Computed values

1. wurtzite CoO(0001) with 5.7 bridging OH per nm² (a model of cobalt's native oxide), reaction O-H* + Hf(NMe2)4 → O-Hf(NMe2)3* + HNMe2 (Hf(NMe2)4 = tetrakis(dimethylamido)hafnium) at a full inhibitor layer of aniline (bound by aniline + OH* → C6H6N* + H2O; 3.6 per nm²), less one molecule per cell,, 1.40 nm² cell: rev-vdW-DF2//r²SCAN+rVV10 (remark: not checked against measurements; the reference layer relaxed to a lower form; this method nearly closes the oxide's gap) saddle-point energy relative to the isolated reactants 0.10 eV, reaction barrier from the adsorbed state 0.99 eV